DFT results

compound & case & functional & remark & Q$_{Bader}$ (mean, before modification) of surface In that ends up bonded to 1 added Br [e] & mean atoms-in-molecules (AIM) Bader charge after the modification for surface In having 1 added Br in its coordination shell [e] & mean d(In–O) of intact back bonds, pre-modification, surface In receiving 1 added Br [Å] & average backbond length to O after the modification for surface In bound to 1 of the added Br (intact backbonds only) [Å] \\
\hline
initially bare a-InGaZnO$_{4}$ with 3.4 HBr adsorbed per nm² & 1.16 nm² surface cell & r2SCAN+rVV10 & a rebuilt layer, which a real surface needn't reach; one patch of a glass that a learned potential made & 1.84 & 1.88 & 2.086 & 2.136 \\